DFT results

transition-state theory on rev-vdW-DF2//r2SCAN+rVV10 predicts that the reaction [C2H3O2]* + MoOCl4 → Cl* + [C2H3O2]MoOCl3 at a full inhibitor layer of acetic acid (bound by AcOH + OH* → C2H3O2* + H2O; 3.4 per nm²), less one molecule per cell, on amorphous SiO2 with 4.1×10¹⁴ OH/cm² (1.45 nm² surface unit cell, gas-phase pressure of 10 Pa) (remark: not checked against measurements; from a constrained structure, not a true saddle; one patch of a glass that a learned potential made; the slab has a lower form; with estimated vibrations) has a log k (base 10, k in s⁻¹) for the surface reaction from the adsorbed state at 400 °C of -1.2.

transition-state theory on ωB97M-V//r2SCAN+rVV10 predicts that the reaction HCOOH → O2CH* + H* (by O-H scission) on amorphous Al2O3 with 7.2×10¹⁴ OH/cm² (1.11 nm² surface unit cell, gas-phase pressure of 10 Pa) (remark: r2SCAN+rVV10 missed its lab check on sticking probabilities; includes a surface proton's move; one patch of a glass that a learned potential made; the slab has a lower form; with estimated vibrations) has a log k (base 10, k in s⁻¹) for the surface reaction from the adsorbed state at 250 °C of 10.3.

transition-state theory on optB88-vdW//r2SCAN+rVV10 predicts that the reaction Ru(tmm)(CO)3 → Ru(tmm)(CO)2* + CO (Ru(tmm)(CO)3 = tricarbonyl(trimethylenemethane)ruthenium) at a full inhibitor layer of methanesulfonic acid (bound by MeSO3H + NH2* → CH3SO3* + NH3; 3.4 per nm²), less one molecule per cell, on NH2/NH-terminated amorphous Si3N4 (4.3 NH2/nm², 4.3 NH/nm²) (1.16 nm² surface unit cell, gas-phase pressure of 10 Pa) (remark: not checked against measurements; an unconfirmed saddle; its edge-sharing tetrahedra may be unusually reactive; one patch of a glass that a learned potential made; the slab has a lower form; with estimated vibrations) has a log k (base 10, k in s⁻¹) for the surface reaction from the adsorbed state at 250 °C of -4.3.

transition-state theory on optB88-vdW//r2SCAN+rVV10 gives the reaction MoCl5 → MoCl5* (between the inhibitors) at a full inhibitor layer of butanal (bound by butanal → C4H7O* + ½ H2; 3.8 per nm²) on bare Ru(0001) surface (1.57 nm² surface unit cell, gas-phase pressure of 10 Pa) (remark: not checked against measurements; from a constrained structure, not a true saddle; the adsorbed precursor is ionized, so this holds only at about one per cell; the top may be a constrained point on the way into the layer; with estimated vibrations) a log k (base 10, k in s⁻¹) for the surface reaction from the adsorbed state at 400 °C of 10.4.